Relaxed structures from a DFT study of Ru on Ga's site in GaP (F-43m)

They can include metastable forms and reference structures, such as a clean host or a free molecule. Learned potentials proposed many of the starting structures, and made any amorphous part.

A periodic cell (Ga127P128Ru, charge -1), relaxed in HSE06:
256
Lattice="-10.9302 10.9302 10.9302 10.9302 -10.9302 10.9302 10.9302 10.9302 -10.9302" pbc="T T T"
P 9.562 9.563 -6.861
Ga 5.468 5.469 -5.467
Ga 8.206 8.207 -5.486
P 6.844 4.107 -4.105
P 12.295 4.111 -4.11
P 4.106 6.845 -4.105
P 9.57 6.84 -4.111
P 6.839 9.57 -4.111
P 4.11 12.295 -4.11
Ga 5.481 2.746 -2.735
Ga 10.933 2.742 -2.737
Ga 16.399 2.727 -2.722
Ga 2.746 5.481 -2.735
Ga 8.21 5.476 -2.739
Ga 13.664 5.47 -2.737
Ga 5.476 8.21 -2.739
Ga 10.935 8.204 -2.743
Ga 2.741 10.933 -2.737
Ga 8.203 10.936 -2.743
Ga 5.47 13.664 -2.737
Ga 2.727 16.4 -2.722
P 6.838 1.371 -1.366
P 12.295 1.372 -1.366
P 17.758 1.361 -1.359
P 9.569 4.107 -1.367
P 15.027 4.102 -1.367
P 4.176 4.176 -1.383
P 1.37 6.838 -1.366
P 12.297 6.836 -1.368
P 6.865 6.866 -1.372
P 4.106 9.569 -1.367
P 9.574 9.574 -1.371
P 1.372 12.296 -1.366
P 6.836 12.298 -1.368
P 4.101 15.028 -1.367
P 1.361 17.759 -1.359
P 1.461 1.462 -1.228
Ga 5.464 0.009 0.002
Ga 10.93 0 -0.002
Ga 8.201 2.739 -0.001
Ga 13.663 2.737 0.003
Ga 2.839 2.839 -0.001
Ga 0.008 5.465 0.002
Ga 5.512 5.513 0.002
Ga 10.933 5.473 0.003
Ga 2.738 8.202 -0.001
Ga 8.218 8.219 0.005
Ga 5.472 10.934 0.003
Ga 2.736 13.664 0.003
P 6.832 -1.367 1.365
P 12.294 -1.368 1.366
P 4.114 1.389 1.363
P 9.565 1.369 1.366
P 15.028 1.367 1.365
P 1.388 4.115 1.363
P 6.843 4.11 1.369
P 12.297 4.106 1.372
P 4.109 6.843 1.369
P 9.571 6.841 1.375
P 1.368 9.566 1.366
P 6.84 9.572 1.375
P 4.105 12.298 1.372
P 1.366 15.028 1.365
Ga 2.675 -0.005 2.643
Ga 19.184 0.005 2.644
Ga -0.005 2.676 2.643
Ga 0.004 19.184 2.644
Ga 5.453 -2.728 2.728
Ga 10.929 -2.736 2.735
Ga 16.385 -2.734 2.734
Ga 8.198 -0.003 2.73
Ga 13.662 0.003 2.73
Ga 5.474 2.734 2.734
Ga 10.93 2.736 2.736
Ga 16.407 2.728 2.728
Ga -2.729 5.453 2.728
Ga 2.734 5.475 2.734
Ga 8.204 5.47 2.739
Ga 13.663 5.472 2.745
Ga -0.003 8.198 2.73
Ga 5.47 8.205 2.739
Ga -2.737 10.93 2.735
Ga 2.736 10.931 2.736
Ga 0.002 13.662 2.73
Ga 5.471 13.664 2.745
Ga -2.735 16.385 2.734
Ga 2.728 16.407 2.728
Ga 10.933 8.203 2.751
Ga 8.203 10.933 2.751
P 6.824 -4.097 4.097
P 12.293 -4.101 4.107
P 4.068 -1.352 4.057
P 9.564 -1.368 4.1
P 15.024 -1.363 4.098
P 1.367 1.367 4.069
P 6.835 1.363 4.098
P 12.296 1.368 4.1
P 17.791 1.352 4.057
P -1.352 4.069 4.057
P 4.1 4.1 4.095
P 9.566 4.102 4.107
P 15.035 4.097 4.097
P -4.097 6.825 4.097
P 1.362 6.836 4.098
P 6.832 6.833 4.104
P 12.299 6.84 4.12
P -1.368 9.564 4.1
P 4.101 9.567 4.107
P 9.568 9.569 4.122
P -4.102 12.294 4.107
P 1.367 12.296 4.1
P 6.84 12.299 4.12
P -1.364 15.025 4.098
P 4.096 15.035 4.097
P 1.351 17.792 4.057
Ga 2.727 -2.727 5.438
Ga -0.001 0 5.43
Ga 5.444 -0.006 5.44
Ga 16.415 0.006 5.44
Ga -2.728 2.728 5.438
Ga 2.723 2.723 5.444
Ga -0.007 5.444 5.44
Ga 0.006 16.416 5.441
Ga 5.466 -5.467 5.468
Ga 10.933 -5.47 5.48
Ga 8.193 -2.734 5.465
Ga 13.662 -2.726 5.465
Ga 10.93 0 5.465
Ga 8.197 2.726 5.465
Ga 13.666 2.734 5.465
Ga -5.467 5.467 5.468
Ga 5.461 5.461 5.463
Ga 10.927 5.471 5.481
Ga -2.735 8.194 5.465
Ga 2.726 8.197 5.465
Ga 8.195 8.195 5.479
Ga -5.471 10.933 5.48
Ga -0.001 10.93 5.465
Ga 5.47 10.927 5.481
Ga -2.727 13.663 5.465
Ga 2.734 13.667 5.465
P 6.831 -6.831 6.842
P 12.303 -6.831 6.848
P 4.092 -4.093 6.819
P 9.56 -4.098 6.835
P 1.363 -1.364 6.814
P 6.819 -1.365 6.82
P 12.296 -1.363 6.834
P -1.364 1.364 6.814
P 4.09 1.36 6.819
P 9.563 1.364 6.834
P -4.093 4.093 6.819
P 1.36 4.09 6.819
P 6.823 4.085 6.826
P 12.299 4.098 6.835
P -6.832 6.831 6.842
P -1.366 6.819 6.82
P 4.085 6.824 6.826
P 9.556 6.832 6.849
P -4.098 9.561 6.835
P 1.363 9.564 6.834
P 6.831 9.557 6.849
P -6.832 12.304 6.848
P -1.364 12.297 6.834
P 4.097 12.3 6.835
Ga 8.202 -5.47 8.208
Ga 5.46 -2.734 8.193
Ga 10.929 -2.731 8.2
Ga 2.726 -0.006 8.188
Ga 8.188 -0.003 8.193
Ga -0.006 2.726 8.188
Ga 5.453 2.72 8.191
Ga 10.93 2.731 8.2
Ga 8.184 5.449 8.195
Ga -2.735 5.46 8.193
Ga 2.719 5.454 8.191
Ga -5.47 8.203 8.208
Ga -0.004 8.189 8.193
Ga 5.448 8.184 8.195
Ga -2.732 10.93 8.2
Ga 2.73 10.931 8.2
Ga 10.978 -8.208 8.263
Ga 10.881 8.209 8.264
Ga 8.208 10.881 8.264
Ga -8.209 10.979 8.263
P 6.754 6.754 9.547
P 9.568 -6.828 9.571
P 6.828 -4.098 9.563
P 4.093 -1.367 9.562
P 9.557 -1.365 9.564
P 1.356 1.356 9.559
P 6.823 1.361 9.564
P -1.368 4.094 9.562
P 4.064 4.065 9.558
P 9.559 4.092 9.564
P -4.098 6.828 9.563
P 1.36 6.823 9.564
P -6.829 9.569 9.571
P -1.366 9.558 9.564
P 4.091 9.56 9.564
P 9.469 9.47 9.703
Ga 8.253 -8.254 10.939
Ga 5.48 -5.481 10.933
Ga 2.735 -2.736 10.935
Ga 8.193 -2.733 10.934
Ga -0.001 0 10.936
Ga 5.457 -0.003 10.934
Ga 10.93 0 10.928
Ga -2.736 2.736 10.935
Ga 2.711 2.712 10.935
Ga 8.191 2.728 10.929
Ga 5.417 5.418 10.933
Ga -5.482 5.481 10.933
Ga -0.004 5.458 10.934
Ga 10.921 5.466 10.932
Ga 8.091 8.091 10.929
Ga -2.734 8.193 10.934
Ga 2.728 8.191 10.929
Ga -8.254 8.254 10.939
Ga 5.465 10.921 10.932
P 9.707 -9.708 12.143
P -9.709 9.708 12.143
P 6.859 -6.86 12.286
P 4.106 -4.106 12.3
P 9.563 -4.098 12.295
P 1.367 -1.368 12.305
P 6.824 -1.367 12.303
P -1.368 1.368 12.305
P 4.089 1.359 12.305
P 9.561 1.364 12.297
P -4.107 4.106 12.3
P 1.358 4.09 12.305
P 6.82 4.087 12.3
P -1.368 6.824 12.303
P 4.086 6.82 12.3
P 9.541 6.815 12.294
P -6.86 6.86 12.286
P 6.815 9.542 12.293
Ga 5.458 -2.733 13.675
Ga 2.727 -0.003 13.681
Ga -0.003 2.727 13.681
Ga 5.459 2.725 13.67
Ga -2.734 5.459 13.675
Ga 2.725 5.46 13.669
P 4.097 4.097 15.034
P 6.83 6.83 15.025
P 4.09 -1.369 15.05
P 1.361 1.362 15.052
P -1.37 4.09 15.05
Ga 2.714 -2.715 16.441
Ga -0.001 0 16.441
Ga -2.715 2.715 16.441
Ga 2.734 2.735 16.409
P 1.353 -1.353 17.829
P -1.354 1.353 17.828
Ru 0 0 21.597

A periodic cell (Ga127P128Ru, charge -1, net moment 2 μB), relaxed in HSE06:
256
Lattice="-10.9302 10.9302 10.9302 10.9302 -10.9302 10.9302 10.9302 10.9302 -10.9302" pbc="T T T"
Ga 10.928 8.245 -8.245
Ga 8.197 10.953 -8.194
P 12.285 6.856 -6.855
P 6.833 6.833 -6.833
P 9.556 9.568 -6.834
P 6.816 12.3 -6.815
Ga 5.468 5.468 -5.468
Ga 10.934 5.48 -5.48
Ga 8.202 8.203 -5.47
Ga 5.458 10.934 -5.457
P 6.836 4.102 -4.102
P 12.296 4.106 -4.106
P 4.1 6.833 -4.1
P 9.566 6.834 -4.101
P 6.83 9.565 -4.098
P 4.092 12.297 -4.09
Ga 5.466 2.738 -2.738
Ga 10.932 2.737 -2.736
Ga 16.413 2.721 -2.721
Ga 2.737 5.463 -2.733
Ga 8.202 5.468 -2.735
Ga 13.667 5.464 -2.734
Ga 5.467 8.199 -2.733
Ga 10.933 8.199 -2.736
Ga 2.728 10.93 -2.728
Ga 8.198 10.932 -2.734
Ga 5.462 13.666 -2.728
Ga 2.727 16.4 -2.728
P 6.829 1.368 -1.367
P 12.298 1.368 -1.368
P 17.781 1.358 -1.357
P 4.115 4.114 -1.369
P 9.565 4.099 -1.367
P 15.035 4.096 -1.368
P 1.365 6.827 -1.366
P 6.839 6.838 -1.367
P 12.298 6.831 -1.367
P 4.098 9.563 -1.364
P 9.566 9.566 -1.367
P 1.364 12.298 -1.363
P 6.83 12.297 -1.365
P 4.096 15.031 -1.364
P 1.395 1.324 -1.323
Ga 5.454 0.002 -0.002
Ga 10.931 0.001 -0.001
Ga 16.409 -0.003 0.003
Ga 2.736 2.733 -0.023
Ga 8.195 2.732 -0.002
Ga 13.668 2.732 0
Ga 0.003 5.451 0.003
Ga 5.473 5.472 -0.003
Ga 10.931 5.465 0
Ga 2.731 8.193 0
Ga 8.202 8.202 0.001
Ga -0.001 10.929 0
Ga 5.465 10.93 0.002
Ga 2.731 13.666 0.004
P 1.265 -1.266 1.266
P 6.826 -1.365 1.365
P 12.297 -1.367 1.367
P 17.772 -1.367 1.367
P -1.324 1.323 1.396
P 4.095 1.374 1.362
P 9.562 1.364 1.364
P 15.033 1.366 1.366
P 1.366 4.088 1.367
P 6.831 4.099 1.366
P 12.298 4.098 1.366
P -1.366 6.827 1.366
P 4.098 6.83 1.367
P 9.565 6.832 1.367
P 1.366 9.563 1.367
P 6.832 9.565 1.368
P -1.364 12.298 1.364
P 4.099 12.298 1.369
P 1.364 15.034 1.365
Ga 5.451 -2.729 2.729
Ga 10.931 -2.734 2.735
Ga 16.404 -2.726 2.726
Ga 2.684 0.001 2.685
Ga 8.194 -0.003 2.731
Ga 13.667 0.001 2.732
Ga -0.023 2.733 2.736
Ga 5.46 2.728 2.728
Ga 10.93 2.728 2.729
Ga 16.397 2.733 2.738
Ga -2.734 5.463 2.738
Ga 2.725 5.456 2.726
Ga 8.197 5.463 2.731
Ga 13.662 5.467 2.735
Ga -0.001 8.193 2.732
Ga 5.463 8.196 2.732
Ga 10.929 8.199 2.737
Ga -2.729 10.93 2.729
Ga 2.734 10.929 2.735
Ga 8.198 10.93 2.738
Ga 0.003 13.666 2.731
Ga 5.466 13.665 2.738
Ga -2.729 16.4 2.728
Ga 2.728 16.408 2.729
P 6.824 -4.096 4.097
P 12.295 -4.103 4.103
P 4.074 -1.356 4.075
P 9.562 -1.369 4.1
P 15.03 -1.367 4.099
P 1.361 1.373 4.096
P 6.828 1.364 4.096
P 12.297 1.365 4.098
P -1.37 4.114 4.115
P 4.096 4.097 4.097
P 9.563 4.091 4.092
P 15.027 4.101 4.101
P -4.101 6.833 4.101
P 1.366 6.83 4.099
P 6.829 6.83 4.097
P 12.296 6.831 4.101
P -1.365 9.563 4.098
P 4.102 9.565 4.103
P 9.564 9.564 4.103
P -4.091 12.297 4.092
P 1.368 12.298 4.1
P 6.834 12.298 4.105
P -1.364 15.031 4.097
P 4.096 15.036 4.097
Ga 5.467 -5.468 5.468
Ga 10.933 -5.474 5.474
Ga 2.728 -2.729 5.452
Ga 8.195 -2.737 5.466
Ga 13.664 -2.732 5.464
Ga -0.003 0.002 5.454
Ga 5.45 -0.004 5.451
Ga 10.93 -0.002 5.465
Ga -2.738 2.738 5.467
Ga 2.727 2.728 5.46
Ga 8.194 2.728 5.463
Ga 13.661 2.733 5.467
Ga -5.469 5.468 5.469
Ga -0.004 5.472 5.473
Ga 5.461 5.462 5.462
Ga 10.926 5.457 5.458
Ga -2.734 8.199 5.467
Ga 2.732 8.196 5.464
Ga 8.196 8.193 5.467
Ga -5.458 10.933 5.458
Ga 0.001 10.93 5.465
Ga 5.474 10.927 5.474
Ga -2.729 13.666 5.463
Ga 2.737 13.665 5.466
P 6.835 -6.835 6.835
P 12.299 -6.841 6.841
P 4.096 -4.096 6.825
P 9.562 -4.105 6.835
P 1.364 -1.365 6.827
P 6.823 -1.367 6.824
P 12.295 -1.368 6.833
P -1.368 1.368 6.83
P 4.096 1.364 6.829
P 9.563 1.365 6.831
P -4.103 4.102 6.837
P 1.365 4.099 6.832
P 6.827 4.093 6.828
P 12.295 4.098 6.831
P -6.834 6.833 6.834
P -1.368 6.838 6.84
P 4.096 6.83 6.83
P 9.56 6.815 6.817
P -4.099 9.565 6.831
P 1.368 9.565 6.833
P 6.841 9.561 6.842
P -6.816 12.3 6.817
P -1.365 12.297 6.831
P 4.104 12.298 6.835
Ga 10.965 -8.234 8.234
Ga 8.209 -5.483 8.209
Ga 5.466 -2.737 8.196
Ga 10.93 -2.738 8.199
Ga 2.731 -0.003 8.195
Ga 8.193 -0.003 8.194
Ga -0.003 2.732 8.196
Ga 5.462 2.728 8.195
Ga 10.928 2.734 8.198
Ga -2.736 5.468 8.202
Ga 2.731 5.463 8.197
Ga 8.192 5.464 8.193
Ga -5.471 8.203 8.202
Ga 0 8.202 8.202
Ga 5.467 8.193 8.197
Ga 10.907 8.194 8.198
Ga -2.735 10.932 8.198
Ga 2.737 10.93 8.199
Ga 8.234 10.895 8.235
Ga -8.195 10.953 8.198
P 9.572 -6.851 9.573
P 6.834 -4.105 9.563
P 4.099 -1.369 9.563
P 9.561 -1.368 9.562
P 1.364 1.364 9.563
P 6.83 1.365 9.563
P -1.368 4.099 9.566
P 4.092 4.091 9.563
P 9.562 4.101 9.563
P -4.102 6.834 9.567
P 1.366 6.832 9.566
P 6.816 6.815 9.561
P 12.291 6.834 9.557
P 9.606 9.534 9.607
P -6.835 9.568 9.557
P -1.368 9.566 9.567
P 4.103 9.564 9.565
Ru 10.885 -10.886 10.886
Ga 5.474 -5.474 10.934
Ga 2.734 -2.734 10.932
Ga 8.198 -2.738 10.931
Ga -0.001 0.001 10.932
Ga 5.464 -0.002 10.93
Ga -2.737 2.737 10.933
Ga 2.728 2.728 10.931
Ga 8.198 2.734 10.928
Ga -5.48 5.48 10.934
Ga -0.001 5.465 10.932
Ga 5.457 5.457 10.927
Ga 10.927 5.476 10.928
Ga -8.246 8.245 10.929
Ga -2.736 8.199 10.934
Ga 2.736 8.199 10.93
Ga 8.196 8.194 10.908
Ga 8.234 -8.234 10.965
P 6.841 -6.841 12.299
P 4.102 -4.103 12.296
P 1.366 -1.367 12.298
P 6.832 -1.368 12.296
P -1.369 1.368 12.299
P 4.098 1.364 12.297
P -4.107 4.106 12.297
P 1.365 4.098 12.299
P 6.83 4.098 12.296
P -1.368 6.831 12.299
P 4.1 6.831 12.297
P 9.556 6.834 12.292
P -6.856 6.856 12.286
Ga 5.463 -2.732 13.665
Ga 2.731 0.001 13.667
Ga 0 2.732 13.668
Ga 5.466 2.733 13.662
Ga -2.735 5.464 13.668
Ga 2.734 5.467 13.663
P 4.098 -1.367 15.031
P 1.365 1.366 15.034
P -1.369 4.096 15.036
P 4.1 4.101 15.027
Ga 2.725 -2.726 16.405
Ga 0.003 -0.003 16.409
Ga -2.722 2.721 16.413
Ga 2.737 2.733 16.398
P 1.366 -1.367 17.773
P -1.358 1.358 17.782

A periodic cell (Ga127P128Ru, charge -1, net moment 2 μB), relaxed in HSE06:
256
Lattice="-10.9302 10.9302 10.9302 10.9302 -10.9302 10.9302 10.9302 10.9302 -10.9302" pbc="T T T"
P 9.57 9.57 -6.877
Ga 5.468 5.469 -5.468
Ga 8.211 8.211 -5.496
P 6.836 4.102 -4.101
P 12.294 4.103 -4.104
P 4.102 6.836 -4.101
P 9.565 6.84 -4.114
P 6.839 9.566 -4.114
P 4.103 12.295 -4.105
Ga 5.468 2.738 -2.732
Ga 10.931 2.737 -2.734
Ga 16.393 2.731 -2.727
Ga 2.738 5.468 -2.732
Ga 8.203 5.474 -2.741
Ga 13.66 5.469 -2.736
Ga 5.474 8.204 -2.741
Ga 10.931 8.203 -2.745
Ga 2.737 10.931 -2.734
Ga 8.203 10.932 -2.745
Ga 5.469 13.661 -2.736
Ga 2.73 16.394 -2.726
P 6.835 1.369 -1.365
P 12.295 1.369 -1.365
P 17.752 1.374 -1.36
P 4.125 4.125 -1.369
P 9.565 4.106 -1.369
P 15.023 4.105 -1.367
P 1.368 6.835 -1.366
P 6.844 6.845 -1.37
P 12.293 6.838 -1.371
P 4.105 9.566 -1.369
P 9.568 9.568 -1.372
P 1.369 12.295 -1.365
P 6.837 12.294 -1.371
P 4.105 15.023 -1.367
P 1.373 17.753 -1.36
P 1.362 1.364 -1.26
Ru 0 -0.001 0.001
Ga 5.465 0 0.001
Ga 10.93 0 0.001
Ga 16.395 0 0
Ga 8.198 2.738 -0.002
Ga 13.661 2.738 0.003
Ga 2.757 2.758 -0.01
Ga -0.001 5.465 0
Ga 5.481 5.482 -0.001
Ga 10.93 5.472 0.001
Ga 2.737 8.199 -0.002
Ga 8.206 8.207 0.001
Ga -0.001 10.93 0.001
Ga 5.472 10.93 0.001
Ga 2.737 13.661 0.003
Ga -0.001 16.395 0.001
P 4.107 1.374 1.361
P 9.564 1.369 1.366
P 15.025 1.369 1.367
P 1.374 4.108 1.361
P 6.837 4.105 1.368
P 12.294 4.106 1.37
P 4.105 6.837 1.368
P 9.566 6.838 1.372
P 1.369 9.565 1.366
P 6.837 9.567 1.372
P 4.105 12.295 1.37
P 1.368 15.025 1.367
Ga 10.931 -2.737 2.735
Ga 2.711 -0.025 2.67
Ga 8.198 -0.001 2.731
Ga 13.661 0.001 2.731
Ga 19.149 0.025 2.67
Ga -0.025 2.711 2.669
Ga 5.466 2.73 2.727
Ga 10.928 2.737 2.735
Ga 16.392 2.738 2.733
Ga 2.73 5.467 2.728
Ga 8.199 5.469 2.737
Ga 13.656 5.474 2.742
Ga -0.002 8.198 2.731
Ga 5.469 8.2 2.737
Ga 10.928 8.203 2.746
Ga 2.736 10.929 2.735
Ga 8.203 10.929 2.746
Ga 0.001 13.662 2.731
Ga 5.474 13.657 2.742
Ga 2.738 16.392 2.734
Ga 0.024 19.149 2.67
P 6.836 -4.102 4.102
P 12.294 -4.103 4.105
P 4.091 -1.365 4.079
P 9.565 -1.367 4.099
P 15.026 -1.366 4.097
P 1.359 1.36 4.053
P 6.833 1.366 4.097
P 12.295 1.367 4.099
P 17.769 1.364 4.079
P -1.365 4.091 4.079
P 4.098 4.099 4.092
P 9.565 4.103 4.106
P 15.024 4.102 4.102
P -4.103 6.836 4.102
P 1.365 6.834 4.097
P 6.833 6.834 4.106
P 12.294 6.84 4.115
P -1.367 9.565 4.099
P 4.103 9.566 4.105
P 9.567 9.567 4.118
P -4.104 12.295 4.106
P 1.366 12.295 4.099
P 6.839 12.295 4.115
P -1.367 15.027 4.097
P 4.102 15.024 4.102
P 1.364 17.769 4.079
Ga 2.732 -2.732 5.448
Ga -0.001 0 5.429
Ga -2.733 2.732 5.448
Ga 2.718 2.719 5.434
Ga 5.468 -5.469 5.469
Ga 10.934 -5.473 5.48
Ga 8.199 -2.734 5.466
Ga 13.663 -2.731 5.465
Ga 5.456 -0.005 5.451
Ga 10.93 0 5.466
Ga 16.403 0.005 5.451
Ga 8.196 2.731 5.465
Ga 13.66 2.734 5.466
Ga -5.469 5.469 5.469
Ga -0.005 5.457 5.451
Ga 5.461 5.462 5.463
Ga 10.925 5.474 5.48
Ga -2.734 8.2 5.466
Ga 2.73 8.197 5.465
Ga 8.197 8.198 5.483
Ga -5.474 10.935 5.48
Ga -0.001 10.93 5.466
Ga 5.473 10.926 5.48
Ga -2.731 13.664 5.465
Ga 2.733 13.661 5.466
Ga 0.004 16.403 5.451
P 6.831 -6.832 6.839
P 4.096 -4.096 6.825
P 9.564 -4.096 6.834
P 1.363 -1.363 6.813
P 6.827 -1.365 6.826
P 12.297 -1.365 6.833
P -1.364 1.363 6.813
P 4.09 1.365 6.816
P 9.563 1.365 6.833
P -4.097 4.096 6.825
P 1.364 4.091 6.816
P 6.827 4.094 6.829
P 12.296 4.097 6.834
P -6.832 6.832 6.839
P -1.365 6.827 6.826
P 4.094 6.828 6.829
P -4.097 9.564 6.834
P 1.364 9.563 6.833
P -1.366 12.297 6.833
P 4.096 12.296 6.834
P 12.294 -6.838 6.852
P 9.565 6.839 6.853
P 6.838 9.566 6.852
P -6.84 12.295 6.852
Ga 8.199 -5.463 8.204
Ga 5.461 -2.73 8.194
Ga 10.931 -2.732 8.2
Ga 2.726 -0.001 8.185
Ga 8.193 -0.001 8.196
Ga -0.002 2.727 8.185
Ga 5.455 2.727 8.189
Ga 10.929 2.732 8.2
Ga -2.731 5.461 8.194
Ga 2.726 5.456 8.189
Ga 8.191 5.462 8.198
Ga -5.464 8.2 8.204
Ga -0.002 8.193 8.196
Ga 5.461 8.192 8.198
Ga -2.732 10.931 8.2
Ga 2.731 10.929 8.2
Ga 10.954 -8.218 8.261
Ga 10.905 8.219 8.262
Ga 8.218 10.906 8.261
Ga -8.22 10.955 8.262
P 9.555 -6.823 9.57
P 6.824 -4.093 9.563
P 4.092 -1.363 9.56
P 9.56 -1.365 9.565
P 1.361 1.362 9.558
P 6.824 1.364 9.561
P -1.364 4.092 9.56
P 4.085 4.085 9.56
P 9.561 4.095 9.565
P -4.094 6.825 9.563
P 1.364 6.824 9.561
P 6.805 6.805 9.561
P -6.823 9.556 9.571
P -1.366 9.561 9.565
P 4.095 9.561 9.565
P 9.566 9.568 9.671
Ga 8.172 -8.173 10.941
Ga 5.448 -5.449 10.932
Ga 2.723 -2.724 10.931
Ga 8.192 -2.731 10.933
Ga -0.001 0 10.931
Ga 5.457 0 10.931
Ga -2.724 2.724 10.931
Ga 2.723 2.724 10.931
Ga 8.192 2.731 10.928
Ga -5.449 5.449 10.932
Ga 5.448 5.449 10.929
Ga -0.001 5.458 10.931
Ga -8.173 8.173 10.942
Ga -2.732 8.193 10.933
Ga 2.731 8.193 10.928
Ga 8.172 8.173 10.92
P 9.567 -9.568 12.19
P -9.568 9.567 12.192
P 6.805 -6.805 12.3
P 4.085 -4.085 12.301
P 9.561 -4.095 12.297
P 1.361 -1.362 12.303
P 6.824 -1.364 12.3
P -1.362 1.362 12.303
P 4.092 1.363 12.302
P 9.56 1.365 12.297
P -4.086 4.085 12.301
P 1.363 4.092 12.302
P 6.824 4.093 12.298
P -6.806 6.805 12.301
P -1.365 6.824 12.3
P 4.092 6.825 12.298
P 9.556 6.823 12.291
P -4.096 9.561 12.297
P 1.365 9.561 12.296
P 6.822 9.556 12.291
Ga 8.191 -5.462 13.664
Ga 5.455 -2.727 13.672
Ga 2.726 0.001 13.677
Ga 8.193 0.001 13.666
Ga 0.001 2.727 13.677
Ga 5.461 2.73 13.668
Ga -2.727 5.456 13.672
Ga 2.73 5.461 13.668
Ga 8.199 5.463 13.658
Ga -5.462 8.192 13.664
Ga 5.463 8.2 13.658
P 4.09 -1.365 15.045
P 1.363 1.363 15.048
P -1.365 4.091 15.045
P 4.096 4.096 15.036
P 6.831 6.832 15.022
Ga 2.718 -2.719 16.428
Ga -0.001 0 16.433
Ga -2.719 2.719 16.428
Ga 2.732 2.732 16.413
P 1.359 -1.36 17.808
P -1.361 1.36 17.808
